DFT results

DFT-r2SCAN gives Zr4InGeN2 (P-6m2) a C_abs/V of a small sphere in water (400–700 nm) of 15 μm²/μm³ and a C_abs/V of a small sphere in water (700–1350 nm) of 5.8 μm²/μm³.
DFT-r2SCAN gives SrPt₂Si (P6₂22, hexagonal) a real dielectric function ε_1(633 nm) of 2.9 and an imaginary part of the dielectric function at 633 nm of 10.